Computed values

LAK on r2SCAN geometries gives a Ga atom (bonded to 4 O at 1.85 to 1.88 Å) (the lower in coupling of 2 such) in low-density amorphous InGaZnO₄ (4.75 g/cm³) (defect-free, quenched sample 6) (remark: such values missed their lab check; a learned potential made the glass) a ⁷¹Ga quadrupole coupling constant (C_Q) of 10.0 MHz.